DFT results

r2SCAN predicts that an O atom (bonded to 1 In, 1 Ga and 1 Zn; 3.57 Å from the defect) at interstitial H (charge -1; as a hydroxyl; nearest metals Zn at 2.3 Å, Zn at 2.6 Å, In at 2.9 Å, In at 3.0 Å and In at 3.3 Å) in InGaZnO4 in a low-density amorphous state at 5.24 g/cm³ (remark: such values missed their lab check; a learned potential made the glass; metals trap two of the electrons, and in HSE06 such forms are almost never as stable as charge +1) has a ¹⁷O quadrupole coupling constant (C_Q) of 5.30 MHz and a quadrupolar asymmetry parameter η_Q of 0.47.
HSE06 on r2SCAN geometries gives an O atom (bonded to 3 In and 1 Zn; 3.77 Å from the defect) at interstitial H (charge -1; as a hydroxyl; nearest metals In at 2.6 Å, In at 2.6 Å, Zn at 2.7 Å, Zn at 2.8 Å and Zn at 3.0 Å) in a-InGaZnO (In:Ga:Zn = 2:1:2) (remark: such values missed their lab check; a learned potential made the glass; it may ionize in a larger cell; metals trap two of the electrons, and in HSE06 such forms are almost never as stable as charge +1; includes a lasting rearrangement of the glass) a ¹⁷O quadrupole coupling constant (C_Q) of -2.12 MHz.
HSE06 on r2SCAN geometries gives an O atom (bonded to 3 In and 1 Zn; 3.13 Å from the defect) at an O vacancy holding one H (charge -1; as H on metal; the missing O was bonded to 3 In and 1 Zn; nearest metals In at 1.7 Å, In at 2.0 Å, In at 2.3 Å, In at 3.5 Å and In at 3.9 Å) in a-InGaZnO (In:Ga:Zn = 10:1:1) (remark: such values missed their lab check; a learned potential made the glass; it may ionize in a larger cell; metals trap two of the electrons, and in HSE06 such forms are almost never as stable as charge +1; the sign means little, as η is near 1) a ¹⁷O quadrupole coupling constant (C_Q) of 2.53 MHz.
r2SCAN predicts that an O atom (bonded to 2 Ga and 1 Zn; to 1 In, 2 Ga and 1 Zn without the defect; 1.71 Å from the defect) at an O vacancy holding two H (charge +2; as one H on metal and a hydroxyl; the missing O was bonded to 1 Ga and 3 Zn; nearest metals Ga at 1.7 Å, Zn at 2.1 Å, Zn at 2.2 Å, Zn at 2.7 Å and Ga at 3.0 Å) in a-InGaZnO (In:Ga:Zn = 1:3:2) (remark: such values missed their lab check; a learned potential made the glass; includes a lasting rearrangement of the glass) has a ¹⁷O quadrupole coupling constant (C_Q) of 3.25 MHz and a quadrupolar asymmetry parameter η_Q of 0.64.
HSE06 on r2SCAN geometries gives an O atom (bonded to 2 In and 1 Ga at 1.85 to 2.14 Å) in a-InGaZnO (In:Ga:Zn = 2:1:1) (defect-free quenched configuration #3) (remark: such values missed their lab check; a learned potential made the glass) a ¹⁷O quadrupole coupling constant (C_Q) of 4.51 MHz.
LAK on r2SCAN geometries gives an O atom (bonded to 3 Ga; 3.88 Å from the defect) at interstitial H (charge -1; as H on metal; nearest metals Ga at 1.6 Å, Ga at 2.5 Å, Ga at 2.6 Å, Ga at 2.8 Å and Ga at 3.7 Å) in amorphous Ga2O3 (remark: such values missed their lab check; a learned potential made the glass; usually not the lowest form at this charge; includes a lasting rearrangement of the glass) a ¹⁷O quadrupole coupling constant (C_Q) of 5.85 MHz.
LAK on r2SCAN geometries gives an O atom (bonded to 3 In and 1 Zn; 3.22 Å from the defect) at interstitial H (charge +1; as a hydroxyl; nearest metals Ga at 2.4 Å, In at 2.7 Å, In at 2.7 Å, Ga at 2.9 Å and Ga at 3.1 Å) in a-InGaZnO (In:Ga:Zn = 4:1:1) (remark: such values missed their lab check; a learned potential made the glass) a ¹⁷O quadrupole coupling constant (C_Q) of 2.94 MHz.
LAK on r2SCAN geometries gives an O atom (bonded to 2 In and 1 Zn; 3.09 Å from the defect) at an O vacancy (charge +2; the missing O was bonded to 2 In and 1 Zn; nearest metals Zn at 2.1 Å, In at 2.2 Å, In at 2.3 Å, In at 3.3 Å and Zn at 3.5 Å) in a-InGaZnO (In:Ga:Zn = 2:1:3) (remark: such values missed their lab check; a learned potential made the glass) a ¹⁷O quadrupole coupling constant (C_Q) of 5.02 MHz.
r2SCAN predicts that an O atom (bonded to 2 Ga and 1 Zn; to 2 Ga and 2 Zn without the defect; 1.62 Å from the defect) at interstitial H (charge -1; as a hydroxyl; nearest metals Zn at 2.3 Å, Zn at 2.4 Å, Ga at 2.7 Å, Zn at 2.7 Å and Ga at 2.7 Å) in a-InGaZnO (In:Ga:Zn = 2:2:1) (remark: such values missed their lab check; a learned potential made the glass; the structure isn't a minimum in HSE06; metals trap two of the electrons, and in HSE06 such forms are almost never as stable as charge +1; the sign means little, as η is near 1) has a ¹⁷O quadrupole coupling constant (C_Q) of -3.59 MHz and a quadrupolar asymmetry parameter η_Q of 0.98.
r2SCAN gives an O atom (bonded to 4 In at 2.10 to 2.26 Å) in amorphous In-Zn oxide (In:Zn = 5:1) (defect-free, quenched sample 1) (remark: such values missed their lab check; a learned potential made the glass) a ¹⁷O quadrupole coupling constant (C_Q) of -2.60 MHz and a quadrupolar asymmetry parameter η_Q of 0.55.
LAK on r2SCAN geometries predicts that an O atom (bonded to 2 In, 1 Ga and 1 Zn; 3.18 Å from the defect) at an O vacancy holding one H (charge -1; as H on metal; the missing O was bonded to 4 In; nearest metals In at 1.9 Å, In at 2.0 Å, In at 2.3 Å, In at 2.3 Å and Ga at 3.5 Å) in a-InGaZnO (In:Ga:Zn = 3:1:2) (remark: such values missed their lab check; a learned potential made the glass; metals trap two of the electrons, and in HSE06 such forms are almost never as stable as charge +1) has a ¹⁷O quadrupole coupling constant (C_Q) of -2.59 MHz.
LAK on r2SCAN geometries predicts that an O atom (bonded to 3 Ga; to 3 Ga and 1 Zn without the defect; 2.75 Å from the defect) at an O vacancy holding one H (charge -1; as H on metal; the missing O was bonded to 3 Ga; nearest metals Ga at 1.6 Å, Ga at 1.8 Å, Ga at 2.1 Å, Ga at 3.4 Å and Ga at 3.4 Å) in amorphous oxide of Ga and Zn in the atomic ratio 5:1 (remark: such values missed their lab check; a learned potential made the glass; metals trap two of the electrons, and in HSE06 such forms are almost never as stable as charge +1) has a ¹⁷O quadrupole coupling constant (C_Q) of 3.08 MHz.
r2SCAN predicts that an O atom (bonded to 2 In and 1 Ga at 1.89 to 2.17 Å) in a-InGaZnO (In:Ga:Zn = 1:2:1) (defect-free quenched configuration #2) (remark: such values missed their lab check; a learned potential made the glass) has a ¹⁷O quadrupole coupling constant (C_Q) of 3.95 MHz and a quadrupolar asymmetry parameter η_Q of 0.48.
HSE06 on r2SCAN geometries gives an O atom (bonded to 3 In; 3.14 Å from the defect) at an O vacancy holding two H (charge 0; as two H on metals; the missing O was bonded to 3 In; nearest metals In at 2.0 Å, In at 2.2 Å, In at 2.3 Å, Ga at 3.0 Å and Zn at 3.1 Å) in a-InGaZnO (In:Ga:Zn = 4:2:3) (remark: such values missed their lab check; a learned potential made the glass) a ¹⁷O quadrupole coupling constant (C_Q) of 6.40 MHz.
HSE06 on r2SCAN geometries gives an O atom (bonded to 2 In, 1 Ga and 1 Zn; 2.72 Å from the defect) at interstitial H (charge -1; as H on metal; nearest metals Ga at 1.6 Å, Zn at 2.6 Å, Zn at 2.9 Å, Zn at 3.0 Å and Zn at 3.0 Å) in amorphous In-Ga-Zn oxide (In:Ga:Zn = 1:1:4) (remark: such values missed their lab check; a learned potential made the glass; usually not the lowest form at this charge) a ¹⁷O quadrupole coupling constant (C_Q) of -1.68 MHz.
HSE06 on r2SCAN geometries predicts that an O atom (bonded to 2 In and 1 Ga; 2.89 Å from the defect) at an O vacancy holding one H (charge +1; as H on metal; the missing O was bonded to 2 In, 1 Ga and 1 Zn; nearest metals Ga at 1.9 Å, Zn at 2.5 Å, In at 2.7 Å, In at 3.1 Å and In at 3.6 Å) in a-InGaZnO (In:Ga:Zn = 3:2:1) (remark: such values missed their lab check; a learned potential made the glass) has a ¹⁷O quadrupole coupling constant (C_Q) of 5.28 MHz.
LAK on r2SCAN geometries gives an O atom (bonded to 4 In at 2.13 to 2.30 Å) in amorphous In2O3 (defect-free quenched configuration #4) (remark: such values missed their lab check; a learned potential made the glass) a ¹⁷O quadrupole coupling constant (C_Q) of -1.57 MHz.
HSE06 on r2SCAN geometries predicts that an O atom (bonded to 3 In and 1 Ga at 1.86 to 2.35 Å) in a-InGaZnO (In:Ga:Zn = 5:1:6) (defect-free quenched configuration #2) (remark: such values missed their lab check; a learned potential made the glass) has a ¹⁷O quadrupole coupling constant (C_Q) of 3.45 MHz.
LAK on r2SCAN geometries predicts that an O atom (bonded to 1 Ga and 3 Zn; 3.57 Å from the defect) at an O vacancy (charge 0; the missing O was bonded to 4 Zn; nearest metals Zn at 1.4 Å, Zn at 1.9 Å, Zn at 1.9 Å, Ga at 3.3 Å and Zn at 3.5 Å) in amorphous oxide of Ga and Zn in the atomic ratio 1:5 (remark: such values missed their lab check; a learned potential made the glass) has a ¹⁷O quadrupole coupling constant (C_Q) of -2.23 MHz.
HSE06 on r2SCAN geometries gives an O atom (bonded to 1 In, 1 Ga and 2 Zn; 3.41 Å from the defect) at interstitial H (charge -1; as a hydroxyl; nearest metals Zn at 2.4 Å, Zn at 2.4 Å, Zn at 2.6 Å, Ga at 2.7 Å and Ga at 2.8 Å) in a-InGaZnO (In:Ga:Zn = 1:3:6) (remark: such values missed their lab check; a learned potential made the glass; metals trap two of the electrons, and in HSE06 such forms are almost never as stable as charge +1; includes a lasting rearrangement of the glass) a ¹⁷O quadrupole coupling constant (C_Q) of -3.28 MHz.
HSE06 on r2SCAN geometries predicts that an O atom (bonded to 3 In and 1 Ga at 1.86 to 2.23 Å) in amorphous In-Ga oxide (In:Ga = 1:1) (defect-free, quenched sample 4) (remark: such values missed their lab check; a learned potential made the glass) has a ¹⁷O quadrupole coupling constant (C_Q) of 2.16 MHz.
LAK on r2SCAN geometries predicts that an O atom (bonded to 3 In and 1 Zn; 3.23 Å from the defect) at an O vacancy (charge 0; the missing O was bonded to 4 In; nearest metals In at 1.7 Å, In at 1.9 Å, In at 2.1 Å, In at 2.6 Å and Zn at 3.2 Å) in amorphous In-Ga-Zn oxide (In:Ga:Zn = 5:1:3) (remark: such values missed their lab check; a learned potential made the glass; it may ionize in a larger cell) has a ¹⁷O quadrupole coupling constant (C_Q) of 2.02 MHz.
HSE06 on r2SCAN geometries predicts that an O atom (bonded to 3 In and 1 Zn at 1.97 to 2.18 Å) in amorphous In-Zn oxide (In:Zn = 2:1) (defect-free, quenched sample 1) (remark: such values missed their lab check; a learned potential made the glass) has a ¹⁷O quadrupole coupling constant (C_Q) of -1.53 MHz.
HSE06 on r2SCAN geometries predicts that an O atom (bonded to 4 Zn at 1.88 to 2.28 Å) in amorphous oxide of In and Zn in the atomic ratio 1:2 (defect-free quenched configuration #1) (remark: such values missed their lab check; a learned potential made the glass) has a ¹⁷O quadrupole coupling constant (C_Q) of 2.64 MHz.